Calculated properties

transition-state theory on r2SCAN+rVV10 predicts that a single Sb adatom at a close-packed step of Al(100) (remark: this method missed its lab check on barriers; the prefactor is assumed, and may be tenfold off) has a single-path rate of adatom descent at the step via atomic exchange at 25 °C of 5.4e-08 s⁻¹, a single-path rate of adatom descent at the step via atomic exchange at 100 °C of 0.00046 s⁻¹, a single-path rate of adatom descent at the step via atomic exchange at 250 °C of 14 s⁻¹ and a single-path rate of adatom descent at the step via atomic exchange at 400 °C of 4100 s⁻¹.